Simulation summary

crystal	space group	case	method	E_surf [J/m2]
TaW	Fd-3m	(110) surface, 6.8 Å film	PET-OMat-S (machine-learned potential)	2.75